DFT results

One impact of a neutral 4 eV Xe atom on bare Pt(111) slab (45° off-normal incidence, aimed along a line 1.30 Å from one top-layer Pt atom and 0.93 Å from another, substrate temperature 0 K) was studied in r2SCAN molecular dynamics (remark: not checked against measurements; one trajectory, not a mean), where its number of the slab's bonds left broken equals 0.00.
the gas-phase reaction AlH2(CH3) → AlH + CH4 was studied in r2SCAN-D4//PBE0-D3(BJ) (remark: not checked against measurements), where its reaction enthalpy at 298 K equals 130.0 kJ/mol.
a gallium dangling bond back-bonded to three nitrogen atoms near the interface of SiO2 on polar GaN faces (0.7 Å into the GaN from interface 1, the Ga face, (0001), of GaN against SiO2, total charge 0, reaction: Ga• + H2O → Ga-OH + H) was studied in HSE06 (remark: one path at one site in one model; the dangling bond's spin starts on another atom; the released atom ends up bonded, not free; more than one step, with one saddle converged; not checked against measurements), where its forward barrier equals 1.90 eV.
the aqueous cleavage of the Si-Si bond of Si(OSiH3)(SiH3)(OH)-SiH3 (a cluster model of silicon with oxygen) by F⁻ (explicit solvation by 3 further H2O, 1 mol dm⁻³ etchant, by an associative mechanism) was studied in ωB97M-V/SMD//B3LYP-D4 (remark: this method missed its lab check), where its Gibbs energy of the reactant complex relative to the separated reactants (25 °C) equals 19.2 kJ/mol, its Gibbs energy of the first transition state relative to the separated reactants (Si-F forms, 25 °C) equals 48.5 kJ/mol, its Gibbs energy of the intermediate relative to the separated reactants (adduct, 25 °C) equals 23.0 kJ/mol, its Gibbs energy of the second transition state relative to the separated reactants (Si-Si breaks and H transfer, 25 °C) equals 40.2 kJ/mol and its Gibbs energy of the product complex relative to the separated reactants (25 °C) equals -87.1 kJ/mol.
gaseous Rh(PF3)4 (name: tetrakis(trifluorophosphine)rhodium) was studied in ωB97M-V//ωB97X-D3(BJ), where its Rh 4d share of the orbital emptied by vertical ionization equals 29 %, its P 3p share of the orbital emptied by vertical ionization equals 28 %, its P 3s share of the orbital emptied by vertical ionization equals 19 %, its F 2p share of the orbital emptied by vertical ionization equals 12 %, its share of the orbital emptied by vertical ionization that lies outside the free atoms' occupied shells equals 10 % and its root-mean-square radius of the orbital emptied by vertical ionization equals 2.0 Å.
Within LDA, polar orthorhombic (Pca21) HfO2 with Mg on 6.25% of the cation sites and compensating vacancies on 3.12% of the O sites (fully relaxed, single Hf30Mg2O62 SQS) (remark: not checked against measurements) is found to have a mean optical permittivity of 5.00.
tBuOH adsorbed on hydroxylated monoclinic ZrO2(-111), with 4.5 bridging OH per nm² (molecular adsorption, coverage 0.75 nm⁻²) was studied in rev-vdW-DF2//r2SCAN+rVV10 (remark: not checked against measurements; a bond of the surface opens), where its adsorption energy (negative if bound) equals -1.21 eV.
Within LAK on r2SCAN geometries, an O atom (bonded to 2 Ga; 2.73 Å from the defect) at an O vacancy (charge 0; the missing O was bonded to 2 Ga and 1 Zn; nearest metals Ga at 1.6 Å, Ga at 1.7 Å, Zn at 1.8 Å, Ga at 3.7 Å and Zn at 3.9 Å) in amorphous In-Ga-Zn oxide (In:Ga:Zn = 1:3:2) (remark: such values missed their lab check; a learned potential made the glass) is found to have a quadrupole coupling C_Q of ¹⁷O of -4.99 MHz.
the gas-phase reaction Si(CH3)3(OC(CH3)(CHC(CH3)(O))) → Si(CH3)3(OC(CH3)(CHCO)) + CH3 was studied in optB88-vdW//PBE0-D3(BJ), where its reaction enthalpy at 298 K equals 334.4 kJ/mol.
the gas-phase protolysis BCl3 + CH3OH → BCl2OCH3 + HCl was studied in r2SCAN-D4//ωB97X-D3(BJ), where its reaction enthalpy at 298 K equals -66.9 kJ/mol.
Within transition-state theory on optB88-vdW//r2SCAN+rVV10, tetrakis(dimethylamido)hafnium adsorbed on a full inhibitor layer of pyridine (bound by pyridine → C5H4N* + H*; 3.8 per nm²) on bare C54-phase TiSi2(001) (1.57 nm² supercell, gas pressure 10 Pa) (remark: not checked against measurements; the slab has a lower form; with estimated vibrations) is found to have a log10 of the equilibrium fractional coverage by the intact molecule, ignoring reactions (250 °C) of -7.2.
An oxygen vacancy defect adjacent to magnesium substituting for aluminum in sapphire (Al2O3) (charge 0, spin 1/2, about C1 symmetry, nucleus: Mg with 5 O at 1.94 to 2.08 Å, part of the defect, 3.28 Å from the atom with the most spin) was studied in HSE06 (remark: the isotropic part lacks core polarization), where its isotropic ²⁵Mg hyperfine coupling a equals -21.4 MHz and its axial ²⁵Mg hyperfine coupling b (A∥ = a + 2b) equals -2.16 MHz.
Within r2SCAN+rVV10, a free-standing (001) slab of monoclinic (P21/c) HfO2 with 8 cation layers (2 H2O adsorbed on each surface per 26 Å² cell) (remark: not checked against measurements) is found to have an energy relative to the bulk monoclinic (P21/c) phase and free H2O at 0 K of -7.4 meV per cation.
Within HSE06, a Ge dangling bond (backed by two Ge and one O) with added OH near the interface of SiO2 on Ge(001) (0.6 Å on the germanium side of interface no. 1) (remark: one site in one model; the site was built around H, so may be tight; a lower structure may be missing; not checked against measurements) is found to have a passivation reaction energy (negative if exothermic) exchanging atoms with O2 molecules and H2 molecules (Fermi level at mid-gap of Ge) of -3.20 eV and a passivation reaction energy (negative if exothermic) from H2O, releasing 1/2 H2 (Fermi level at mid-gap of Ge) of -0.58 eV.
The reaction NH3(g) → NH2* + H* (dissociative adsorption) at neighbouring atoms of two dimers in one row (bare Si and bare Si) on otherwise hydrogen-covered silicon (001)-(2×1) surface (lateral cell area of 2.36 nm²) was studied in transition-state theory on ωB97M-V//r2SCAN+rVV10 (remark: r2SCAN+rVV10 missed its lab check on barriers), where its log10 of the rate constant of crossing the barrier in s⁻¹ (from the adsorbed state, 400 °C) equals 9.1, its log10 of the rate constant of crossing the barrier in s⁻¹ (from the adsorbed state, 600 °C) equals 9.9, its log10 of the rate constant of crossing the barrier in s⁻¹ (from the adsorbed state, 800 °C) equals 10.4 and its log10 of the rate constant of crossing the barrier in s⁻¹ (from the adsorbed state, 1000 °C) equals 10.8.
Within ωB97X-D3(BJ), gaseous LaCl2(NCO)⁻ (doublet, anion of: dichloro(isocyanato)lanthanum) is found to have a Hirshfeld charge on the La atom of 0.38 e, a Hirshfeld charge on each Cl atom of -0.42 e, a Hirshfeld charge on the isocyanato ligand of -0.54 e, a Hirshfeld spin population on the La atom of 0.94, a Hirshfeld spin population on each Cl atom of 0.02 and a Hirshfeld spin population on the isocyanato ligand of 0.02.